Formula	Symmetry	Functional	Average volume per atom [A^3/atom]
Ru₂Ni intermetallic	No. 164	MACE-MPA-0 (machine-learned potential)	13.2
magnesium tantalum niobium oxide (MgTaNbO₆)	No. 113	PBEsol	11.4
YSc2N3	I4/mmm	r2SCAN	12.6
fully lithiated graphite (LiC₆)	-	PET-OMat-S (machine-learned potential)	8.7